Calculated properties

HISS gives a stack of pseudomorphic Si0.75Ge0.25 on Si(001) (IF1) (remark: the same calculation in HSE06 missed its lab check) a valence band offset (VBM of Si0.75Ge0.25 less that of Si) of 0.28 eV.